Computed values

Formula, Space group, Theory, Remark, Result
AgPt4Sr, "F-43m, #216", MS-B86bl, -, density of states within about 0.2 eV of the Fermi level 0.550 states/eV per atom
C4HfSnTi2, "P3m1, #156", PET-OMat-S (machine-learned potential), without LO-TO splitting, highest zone-center phonon frequency 673 cm-1
Y3AgZn2, P-3m1, HSE06, -, lowest optical phonon at the zone centre (negative if imaginary) 64.98 cm⁻¹
MgHfNi4, F-43m, LDA, -, density of states within about 0.2 eV of the Fermi level 0.647 states/eV per atom
Ni2Ge, Pmmn, r2SCAN, -, lattice constant a 2.842 Å; lattice constant b 3.816 Å; lattice constant c 6.500 Å; density 8.954 g/cm³; mean distance to the nearest neighbour 2.323 Å
ordered Sc2Mo0.5W0.5N4, "F222, #22", r2SCAN+SOC, -, volume 12.9 Å³/atom
Cu4Pd3Zn, "Im-3m, #229", HSE06, -, formation energy -0.25 eV/atom
Ir2Sn2Zn, "P-3m1, #164", r2SCAN+SOC, -, volume 18.1 Å³/atom
AgGaHg2Te4, "I-42m, #121", MACE-MPA-0 (machine-learned potential), -, shear modulus (Hill average) 13.13 GPa; Young's modulus (Hill average) 34.99 GPa; elastic constant C11 46.03 GPa; elastic constant C12 29.72 GPa; elastic constant C13 29.87 GPa; elastic constant C33 42.87 GPa
MgS2SeZn2, "I-4m2, #119", PBEsol, -, lowest optical phonon at the zone centre (negative if imaginary) 70.12 cm⁻¹; mean electronic relative permittivity 5.705; long-wavelength refractive index (mean over directions) 2.389
Hf3O8Sr2, "C2/m, #12", HISS+SOC, -, computed smallest direct gap 6.974 eV
O, "P3221, #154", PET-OMat-S+D3(BJ) (machine-learned potential), -, lowest optical phonon at the zone centre (negative if imaginary) 31.78 cm⁻¹